B1 calcium polonide, temperature: 300, mass of: Ca, mass: 60.0; Boltzmann equation in the hybrid HSE06, with Ca's mass set to 60; coherence fraction κ_C/κ_L at 300 K (HSE06 phonon BTE, one element's mass changed) 0.70 %; HSE06-BTE ratio of four-phonon to total scattering for heat-conducting modes at T = 300 K, with the mass of one atomic species altered 14.8 %; median mean free path for heat conduction at 300 K from the phonon Boltzmann equation with HSE06 and a modified mass for one element 36.8 nm; a-axis phonon thermal conductivity κ_ph at T = 300 K from HSE06 Boltzmann transport with one element's mass artificially changed 6.31 W/(m·K); lattice thermal conductivity along the b axis at 300 K from the Boltzmann transport equation in HSE06 with the atomic mass of one element changed 6.31 W/(m·K); HSE06 phonon thermal conductivity in the c direction at 300 K from the Boltzmann transport equation with the mass of one atomic species changed 6.31 W/(m·K)
GdZnGa (P63/mmc); Meep, on r2SCAN; polarization extinction ratio (PER) of the wire grid at 365 nm 27.0 dB; pass-axis transmittance of the wire grid at 365 nm 65 %